First-principles data

| Crystal | Symmetry | Case | Method | Result |
|---|---|---|---|---|
| Ba2BiBr | R-3m | on the lattice of Ba2BiI | PET-OMAD-S (machine-learned potential) | elastic modulus C44 8.32 GPa; isotropic Poisson ratio (VRH) 0.227; polycrystalline longitudinal sound velocity 2.172 km/s; isotropic aggregate V_S 1.291 km/s; Debye temperature from elastic constants 119.6 K |
| PbSnBeSe3 | I4mm | - | PET-OMAD-S (machine-learned potential) | mean atomic volume 23.8 A^3/atom |
| SrNiIn | Pnma | on the lattice of SrPtIn | r2SCAN | avg. NN distance r_NN 2.868 Å; average Ni-site bond length (9 nearest neighbors) 3.061 Å |
| V6O | P-31m | on the lattice of Ti6O | r2SCAN | avg. NN distance r_NN 2.040 Å; mean distance between the V site and its first-shell neighbors 2.040 Å |